Calculations on one Ru atom on free-standing graphene with a divacancy whose 4 rim atoms are each terminated by one H with r2SCAN+rVV10 (remark: not checked against measurements; leaving the opening costs more; a lower state that displaces an atom of the sheet isn't counted) yield a ΔE‡ for passage through the sheet from the most stable site of 1.36 eV.
With r2SCAN+rVV10, we obtain for one Ta adatom on free-standing monolayer 1H-MoS2 with one Mo replaced by Nb (remark: not checked against measurements; assumes that the spin changes freely; a lower state that displaces an atom of the sheet isn't counted) a ΔE‡ for passage through the sheet from the most stable site of 2.20 eV.
With r2SCAN+rVV10, we obtain for W adatom on a free-standing GaSe monolayer containing a single top-layer Se vacancy (remark: not checked against measurements; assumes that the spin changes freely; leaving the opening costs more) a ΔE‡ for passage through the sheet from the most stable site of 5.19 eV.
With r2SCAN+rVV10, we obtain for one manganese atom on an unsupported, defect-free monolayer of 1H-MoTe2 (remark: not checked against measurements) a ΔE‡ for passage through the sheet from the most stable site of 2.61 eV.
Calculations on single Li atom on freestanding h-BN monolayer with a 21.8° tilt grain boundary of pentagon-heptagon (5-7) pairs containing N-N bonds with rev-vdW-DF2 on r2SCAN+rVV10 geometries (remark: not checked against measurements) yield a ΔE‡ for passage through the sheet from the most stable site of 2.23 eV.
With rev-vdW-DF2 on r2SCAN+rVV10 geometries, we obtain for a lone tantalum (Ta) atom on free-standing monolayer h-BN with a six-atom vacancy (one ring) singly H-terminated at each of 6 rim atoms (remark: not checked against measurements; leaving the opening costs more; a lower state that displaces an atom of the sheet isn't counted) a ΔE‡ for passage through the sheet from the most stable site of 0.41 eV.
Calculations on Ta single atom on pristine GaS monolayer, free-standing with r2SCAN+rVV10 (remark: not checked against measurements; a lower state that displaces an atom of the sheet isn't counted) yield a ΔE‡ for passage through the sheet from the most stable site of 1.41 eV.
With rev-vdW-DF2 on r2SCAN+rVV10 geometries, we obtain for single Ru atom on free-standing monolayer 1H-WS2 with a single W vacancy (remark: not checked against measurements; leaving the opening costs more) a ΔE‡ for passage through the sheet from the most stable site of 5.01 eV.
With HSE06+rVV10 on r2SCAN+rVV10 geometries, we obtain for single Rh atom on freestanding pristine monolayer 1T-PtSe2 (remark: not checked against measurements; may not be converged) a ΔE‡ for passage through the sheet from the most stable site of 1.54 eV.
Calculations on one W atom on free-standing monolayer 1H-MoS2 with a vacancy of one Mo and all its six S neighbours with HSE06+rVV10 on r2SCAN+rVV10 geometries (remark: not checked against measurements; the empty opening is metastable; assumes that the spin changes freely; leaving the opening costs more; a lower state that displaces an atom of the sheet isn't counted) yield a ΔE‡ for passage through the sheet from the most stable site of 0.77 eV.
Calculations on Ru on free-standing pristine 1L 1H-WSe2 under +2% biaxial strain (tensile) with r2SCAN+rVV10 (remark: not checked against measurements) yield a ΔE‡ for passage through the sheet from the most stable site of 0.83 eV.
Calculations on Al adatom on free-standing graphene with a divacancy having 4 edge C atoms substituted by O with rev-vdW-DF2 on r2SCAN+rVV10 geometries (remark: not checked against measurements) yield a ΔE‡ for passage through the sheet from the most stable site of 1.30 eV.
With r2SCAN+rVV10, we obtain for one Mo atom on free-standing monolayer 1H-WSe2 with O in place of one Se of the upper face (remark: not checked against measurements; assumes that the spin changes freely; a lower state that displaces an atom of the sheet isn't counted) a ΔE‡ for passage through the sheet from the most stable site of 1.79 eV.
With rev-vdW-DF2 on r2SCAN+rVV10 geometries, we obtain for one Ag atom on free-standing graphene with a four-atom hole (one C and its three neighbours) (remark: not checked against measurements; leaving the opening costs more; this method shows no barrier at that structure) a ΔE‡ for passage through the sheet from the most stable site of -0.17 eV.
Calculations on one Zr atom on free-standing graphene with a divacancy whose 4 rim atoms are each terminated by one H with HSE06+rVV10 on r2SCAN+rVV10 geometries (remark: not checked against measurements; leaving the opening costs more; a lower state that displaces an atom of the sheet isn't counted) yield a ΔE‡ for passage through the sheet from the most stable site of 1.64 eV.
Calculations on one Al atom on free-standing monolayer 1H-MoS2 with two S vacancies, one in each face and as close as they can be, at 2% biaxial tension with RPBE on r2SCAN+rVV10 geometries (remark: not checked against measurements) yield a ΔE‡ for passage through the sheet from the most stable site of 1.91 eV.
With rev-vdW-DF2 on r2SCAN+rVV10 geometries, we obtain for single Sc atom on freestanding pristine monolayer 1T-PtSe2 (remark: not checked against measurements; may not be converged) a ΔE‡ for passage through the sheet from the most stable site of 1.56 eV.
Calculations on one rhenium atom on free-standing monolayer 1H-MoS2 with oxygen in place of one sulfur of the upper face with r2SCAN+rVV10 (remark: not checked against measurements) yield a ΔE‡ for passage through the sheet from the most stable site of 3.21 eV.
With RPBE on r2SCAN+rVV10 geometries, we obtain for one Mg atom on a free-standing octahedral (1T) SnS2 monolayer missing one S atom from the upper face and a nearest S atom from the lower face (remark: not checked against measurements; may not be converged) a ΔE‡ for passage through the sheet from the most stable site of 2.63 eV.
With rev-vdW-DF2 on r2SCAN+rVV10 geometries, we obtain for single Sr atom on freestanding pristine monolayer 1T-SnS2 (remark: not checked against measurements) a ΔE‡ for passage through the sheet from the most stable site of 2.42 eV.
Calculations on one Rh atom on free-standing graphene with a divacancy whose 4 rim atoms are each terminated by one H with HSE06+rVV10 on r2SCAN+rVV10 geometries (remark: not checked against measurements; leaving the opening costs more) yield a ΔE‡ for passage through the sheet from the most stable site of 0.88 eV.
Calculations on one Nb atom on free-standing pristine monolayer GaS with rev-vdW-DF2 on r2SCAN+rVV10 geometries (remark: not checked against measurements; the top is a crossing of two electronic states; the highest hop lies on one face, not in the crossing; a lower state that displaces an atom of the sheet isn't counted) yield a ΔE‡ for passage through the sheet from the most stable site of 2.16 eV.
Calculations on one Si atom on free-standing graphene with a divacancy with RPBE-D3(0) on r2SCAN+rVV10 geometries (remark: r2SCAN+rVV10 missed the one such barrier measured; only between two bound sites, not for getting free; partly strain, at r2SCAN+rVV10's lattice constant) yield a barrier to pass through the sheet from its deepest site of 4.75 eV.
Calculations on Rh adatom on a free-standing GaSe monolayer containing a single top-layer Se vacancy with HSE06+rVV10 on r2SCAN+rVV10 geometries (remark: not checked against measurements; leaving the opening costs more) yield a ΔE‡ for passage through the sheet from the most stable site of 3.88 eV.